With DFT-PBE, we obtain for monoclinic Ga<sub>2</sub>GeSiO<sub>7</sub> in #8 a calculated bandgap energy of 2.51 eV. Calculations on Hf3TiC4 in P-1 with DFT-PBEsol yield a unit-cell parameter a of 3.211 Å, a unit cell dimension b of 5.552 Å and a cell length c of 5.556 Å.